[DFT-r2SCAN] Al2Cu, film, in (001) orientation,, about 13 Å thick ({111} on the underlying cubic axes), with Rh for the outermost Cu: average DOS within approximately ±0.2 eV of the Fermi level = 0.377 states/eV per atom
[DFT (LDA)] Ni3In2Sb2 (space group Cm), (010) surface, 8.1 Å film: average DOS within approximately ±0.2 eV of the Fermi level = 0.577 states/eV per atom
[DFT-r2SCAN] TaC, (110) film, about 9 Å thick, with Hf for the outermost Ta: average DOS within approximately ±0.2 eV of the Fermi level = 0.335 states/eV per atom
[DFT (LDA)] TaN, film, in (10-10) orientation,, about 7 Å thick, with Nb for the outermost Ta: average DOS within approximately ±0.2 eV of the Fermi level = 0.424 states/eV per atom
[DFT-r2SCAN] TiSi (space group Cmmm, No. 65), (100) slab, 7.2 Å film: average DOS within approximately ±0.2 eV of the Fermi level = 0.598 states/eV per atom
[DFT-PBE] B2 HfRu (space group Pm-3m, No. 221), (110) slab, 4.5 Å film: average DOS within approximately ±0.2 eV of the Fermi level = 0.639 states/eV per atom
[DFT-PBE] PtPdNi2 (space group Pmmm, No. 47), (110) slab, 4.3 Å film: average DOS within approximately ±0.2 eV of the Fermi level = 1.785 states/eV per atom, spin polarization near EF = -68.89 %, maximum atom-resolved spin moment = 0.878 μB
[DFT-PBEsol] FeNiSi2 (space group Pmn21), (010) surface, 5.3 Å film (remark: doubtful): average DOS within approximately ±0.2 eV of the Fermi level = 1.368 states/eV per atom
[r2SCAN+rVV10] RuCoNiGe6 (space group Imm2, No. 44): average DOS within approximately ±0.2 eV of the Fermi level = 0.398 states/eV per atom
[DFT-PBE] rock-salt InN, (001) slab, 11.8 Å film: average DOS within approximately ±0.2 eV of the Fermi level = 0.088 states/eV per atom
[DFT-PBEsol] TiCu (space group P-6m2): average DOS within approximately ±0.2 eV of the Fermi level = 1.205 states/eV per atom, Fermi velocity averaged over the Fermi surface = 2.719 10⁵ m/s
[DFT-r2SCAN] ordered Hf0.5Ti0.5Si (space group Pmn21, No. 31), (100) slab, 5.5 Å film: average DOS within approximately ±0.2 eV of the Fermi level = 0.448 states/eV per atom
[DFT-PBEsol] anti-CdI2-type Ti2O, (11-20) slab, 4.4 Å film: average DOS within approximately ±0.2 eV of the Fermi level = 0.970 states/eV per atom
[DFT-PBEsol] Ni2InSb (space group Pmn21, No. 31), (100) slab, 7.7 Å film: average DOS within approximately ±0.2 eV of the Fermi level = 0.534 states/eV per atom
[DFT-PBEsol] NaTl-type LiZn (space group Fd-3m, No. 227), (111) slab, 14.0 Å film (remark: doubtful): average DOS within approximately ±0.2 eV of the Fermi level = 0.349 states/eV per atom
[DFT-PBEsol] SnSi2CGe2 (space group Imm2), (010) surface, 3.8 Å film: average DOS within approximately ±0.2 eV of the Fermi level = 0.409 states/eV per atom